Computed values

According to MACE-MPA-0 (machine-learned potential), intermetallic CrPt<sub>9</sub>Cu<sub>2</sub> in P4/mmm, tetragonal has an isotropic shear modulus μ (Hill approximation) of 83.24 GPa, an E<sub>VRH</sub> of 222.2 GPa, an elastic stiffness c11 of 299.4 GPa, an elastic stiffness c12 of 183.6 GPa, an elastic stiffness c13 of 186.9 GPa and an elastic stiffness c33 of 300.4 GPa.

According to PET-MAD-S 1.6 (machine-learned potential), Au5Li4 in I4/mmm has an isotropic shear modulus μ (Hill approximation) of 16.55 GPa, an E<sub>VRH</sub> of 45.79 GPa, an elastic stiffness c11 of 93.94 GPa, an elastic stiffness c12 of 40.30 GPa, an elastic stiffness c13 of 55.18 GPa and an elastic stiffness c33 of 107.0 GPa.

As measured, CuI (F-43m) has a C11 of 45.1 GPa (sphalerite), a C12 of 30.7 GPa (sphalerite) and a C44 of 18.2 GPa (sphalerite). According to GFN1-xTB (tight binding), marshite (copper monoiodide) has an isotropic shear modulus μ (Hill approximation) of 16.99 GPa, an E<sub>VRH</sub> of 46.06 GPa, an elastic stiffness c11 of 66.54 GPa, an elastic stiffness c12 of 46.50 GPa and an elastic stiffness c44 of 24.20 GPa.

At the SevenNet-l3i5 (machine-learned potential) level, Cr1 H1 O3 Sr2 in Immm, orthorhombic (remark: not the ground state) shows an isotropic shear modulus μ (Hill approximation) of 65.36 GPa, an E<sub>VRH</sub> of 160.4 GPa, a ν<sub>H</sub> of 0.227, an aggregate compressional wave velocity V<sub>P</sub> of 6.116 km s⁻¹, a polycrystalline transverse sound velocity of 3.635 km s⁻¹ and a Debye temperature (elastic) of 506.4 K.

According to MACE-MPA-0 (machine-learned potential), NbCr4Mo2 in R-3m has an isotropic shear modulus μ (Hill approximation) of 85.33 GPa, an E<sub>VRH</sub> of 231.0 GPa, an elastic stiffness c11 of 365.8 GPa, an elastic stiffness c12 of 199.3 GPa, an elastic stiffness c13 of 221.5 GPa and an elastic stiffness c33 of 347.7 GPa.

According to PET-OMat-S (machine-learned potential), ordered TiSi<sub>0.5</sub>Ge<sub>0.5</sub> in C2/m, monoclinic has an isotropic shear modulus μ (Hill approximation) of 44.43 GPa, an E<sub>VRH</sub> of 118.8 GPa, a ν<sub>H</sub> of 0.337, an aggregate compressional wave velocity V<sub>P</sub> of 5.846 km s⁻¹, a polycrystalline transverse sound velocity of 2.902 km s⁻¹ and a Debye temperature (elastic) of 389.2 K.

According to SevenNet-l3i5 (machine-learned potential), Cr<sub>5</sub>Si (chromium silicide) in Cmmm, orthorhombic has an isotropic shear modulus μ (Hill approximation) of 54.75 GPa, an E<sub>VRH</sub> of 150.5 GPa, a ν<sub>H</sub> of 0.374, an aggregate compressional wave velocity V<sub>P</sub> of 6.318 km s⁻¹, a polycrystalline transverse sound velocity of 2.834 km s⁻¹ and a Debye temperature (elastic) of 419.3 K.

According to MACE-MPA-0 (machine-learned potential), Ga4 Hg1 P4 Te1 in R3m, rhombohedral has an isotropic shear modulus μ (Hill approximation) of 26.66 GPa, an E<sub>VRH</sub> of 70.78 GPa, an elastic stiffness c11 of 104.0 GPa, an elastic stiffness c12 of 44.29 GPa, an elastic stiffness c13 of 46.70 GPa and an elastic stiffness c33 of 137.7 GPa.

At the MACE-MPA-0 (machine-learned potential) level, Cd1 Mg4 Se3 Te2 in Cm, monoclinic shows an isotropic shear modulus μ (Hill approximation) of 15.57 GPa, an E<sub>VRH</sub> of 41.54 GPa, a ν<sub>H</sub> of 0.334, an aggregate compressional wave velocity V<sub>P</sub> of 4.032 km s⁻¹, a polycrystalline transverse sound velocity of 2.013 km s⁻¹ and a Debye temperature (elastic) of 215.6 K.

According to PBEsol, BaSrHgSi (barium strontium mercury silicide) in F-43m, cubic has an isotropic shear modulus μ (Hill approximation) of 21.88 GPa, an E<sub>VRH</sub> of 54.59 GPa, an elastic stiffness c11 of 61.29 GPa, an elastic stiffness c12 of 23.39 GPa, an elastic stiffness c44 of 24.09 GPa and a ν<sub>H</sub> of 0.247.

At the rVV10 level, ordered SnS<sub>0.5</sub>Se<sub>0.5</sub> in R3m, rhombohedral shows an isotropic shear modulus μ (Hill approximation) of 10.75 GPa, an E<sub>VRH</sub> of 28.89 GPa, an elastic stiffness c11 of 55.73 GPa, an elastic stiffness c12 of 28.54 GPa and an elastic stiffness c13 of 21.41 GPa.

According to PBEsol, RaBi2O6 in P-31m has an isotropic shear modulus μ (Hill approximation) of 29.50 GPa, an E<sub>VRH</sub> of 77.98 GPa, an elastic stiffness c11 of 147.3 GPa, an elastic stiffness c12 of 80.28 GPa and an elastic stiffness c13 of 42.93 GPa.

According to PET-OMat-S (machine-learned potential), intermetallic CsKZn<sub>2</sub>Bi<sub>2</sub> in P-3m1, trigonal has an isotropic shear modulus μ (Hill approximation) of 12.36 GPa, an E<sub>VRH</sub> of 29.80 GPa, an elastic stiffness c11 of 48.98 GPa, an elastic stiffness c12 of 11.57 GPa, an elastic stiffness c13 of 4.24 GPa and an elastic stiffness c33 of 24.50 GPa.

At the PET-OMAD-S (machine-learned potential) level, Nb2Ru3Sn2 in R3m shows an isotropic shear modulus μ (Hill approximation) of 78.09 GPa, an E<sub>VRH</sub> of 206.4 GPa, an elastic stiffness c11 of 305.3 GPa, an elastic stiffness c12 of 144.0 GPa, an elastic stiffness c13 of 134.7 GPa and an elastic stiffness c33 of 296.8 GPa.

According to r2SCAN, vacancy-ordered double perovskite cesium hexabromoplatinate(IV) has an isotropic shear modulus μ (Hill approximation) of 6.76 GPa, an E<sub>VRH</sub> of 16.98 GPa, an elastic stiffness c11 of 18.27 GPa, an elastic stiffness c12 of 8.29 GPa and an elastic stiffness c44 of 8.28 GPa.

According to MACE-MPA-0 (machine-learned potential), Cu1 Mn1 O5 P1 in P-1, triclinic has an isotropic shear modulus μ (Hill approximation) of 32.08 GPa, an E<sub>VRH</sub> of 85.29 GPa, a ν<sub>H</sub> of 0.329, an aggregate compressional wave velocity V<sub>P</sub> of 5.594 km s⁻¹, a polycrystalline transverse sound velocity of 2.823 km s⁻¹ and a Debye temperature (elastic) of 413.5 K.